tetragonal C$_{2}$TaV in P4/mmm, (110) surface plane, thickness t = 4.4 Å by DFT (PBE) -> specific surface energy 1.57 J/m²
trigonal NbS$_{3}$SeW in P3m1, neutral point defect Se$_{S}$ (site 1 of 3), supercell of 24 atoms by r2SCAN meta-GGA -> electronic density of states near the Fermi level (within about 0.4 eV) 0.360 states/eV per atom
monoclinic Na$_{2}$Sb$_{2}$SeTe$_{3}$ in Pm by MACE-MPA-0+D3(BJ) (machine-learned potential) -> bulk modulus B$_{0}$ 34 GPa
In2AlGaP3As in Amm2, neutral P vacancy (next to 1 Al, 1 Ga and 2 In), 32-atom cell by HSE06 hybrid DFT (remark: doubtful) -> M$_{tot}$ per cell 0.000 Bohr magnetons, max. atomic spin moment m$_{s}$ 0.000 Bohr magnetons
pyrite PdSe$_{2}$, point defect Cu$_{Pd}$, 1 of 8 replaced by DFT (PBEsol) -> substitution energy 0.52 eV
monoclinic GaInTe$_{2}$ in P2/m by TPSS (remark: doubtful: it includes the strain energy of another functional's geometry) -> formation energy -0.24 eV per atom
orthorhombic BiCa$_{2}$InSr$_{2}$ in Pmm2 by DFT (PBE) -> calculated band-gap energy 0.00 eV
HfZrN2 in Pmma by DFT (PBE) -> electronic density of states near the Fermi level (within about 0.4 eV) 0.244 states/eV per atom
monoclinic Ag$_{3}$AlCu$_{2}$ in P2/m by DFT (PBE) -> density 8.592 g/cm3, mean distance to the closest neighbouring atom 2.715 Å, a 4.553 Å, lattice parameter b 3.016 Å, unit-cell edge length c 6.814 Å, interaxial angle β in the conventional cell 99.41 °
Cd3Zn3S5Te in P3m1, Al substituting for Zn (site 1 of 3), 1 in 9 by PBE0 -> calculated largest gap near E$_{F}$ 0.826 eV, calculated electronic gap between occupied and empty levels 0.000 eV
trigonal AlBiGaSb in P3m1, point defect Zn$_{Ga}$, +0.75% biaxial strain in the (0001) plane (indexed on the ordered cell), 1 in 9 by DFT (PBE) -> substitution energy 0.28 eV
monoclinic C$_{2}$Ge$_{3}$Si$_{5}$ in Cm, point defect Sb$_{Si}$ (site 3 of 5), 1 of 15 replaced by GFN1-xTB (tight binding) -> electronic density of states near the Fermi level (within about 0.4 eV) 0.148 states/eV per atom
AsIn, thin film exposing the (110) face, ~9 Å thick, outermost As replaced by Sb by HSE06@PBE -> calculated lowest direct band-gap energy E$_{dir}$ 1.066 eV
cubic MnOsVZr in F-43m, (110) surface plane, thickness t = 4.4 Å by DFT (PBE) (remark: doubtful) -> electronic density of states near the Fermi level (within about 0.2 eV) 1.399 states/eV per atom
hexagonal HfN$_{2}$W in P-6m2, (11-20) surface plane, thickness t = 7.4 Å by DFT (PBE) -> WF 4.22 eV
CsZnBP2O8 in P-1 by DFT-LDA -> formation energy -2.58 eV per atom
tetragonal Ga$_{3}$InSe$_{8}$Tl$_{4}$ in P-42m by PET-OMAD-S (machine-learned potential) -> transverse sound velocity v$_{t}$ of the polycrystalline aggregate 1.417 km/s, θ$_{D}$ from elastic constants 159.3 K
calcite BLuO$_{3}$, point defect Cl$_{O}$, 5.56% Cl-doped by DFT (PBEsol) -> M$_{tot}$ per cell 1 Bohr magnetons
θ-Al$_{2}$O$_{3}$, (001) surface plane, thickness t = 5.5 Å by DFT (PBEsol) -> valence band maximum below the vacuum level 6.62 eV
orthorhombic PdPtSi$_{2}$ in Pmn2$_{1}$ by DFT (PBE) -> a 3.561 Å, lattice parameter b 5.640 Å, unit-cell edge length c 6.080 Å, density 9.727 g/cm3, mean distance to the closest neighbouring atom 2.450 Å, minimum interatomic distance 2.441 Å
B2 RhAl in Pm-3m, (110) surface, 12.7 Å film by DFT (PBEsol) -> electronic density of states near the Fermi level (within about 0.2 eV) 0.330 states/eV per atom
trigonal SSe$_{2}$Sn$_{2}$Te in P3m1, point defect Sb$_{Te}$, -1% biaxial strain in the (0001) plane (indexed on the ordered cell), 1 in 4 by PBE+D3 -> electronic density of states near the Fermi level (within about 0.4 eV) 0.288 states/eV per atom
Cd4TeSe3 in P-43m by PET-MAD-S 1.6+D3(BJ) (machine-learned potential) -> G$_{VRH}$ 14.21 GPa, VRH-averaged elastic modulus E 38.69 GPa, mixing energy relative to CdTe and CdSe in the F-43m structure 10.95 meV per atom, Poisson's ratio (Hill) 0.362, polycrystalline longitudinal elastic wave velocity v$_{l}$ 3.404 km/s, transverse sound velocity v$_{t}$ of the polycrystalline aggregate 1.585 km/s
Hf2TiCN2 in P-3m1, neutral N vacancy, 24-atom cell by DFT (PBEsol) -> electronic density of states near the Fermi level (within about 0.4 eV) 0.335 states/eV per atom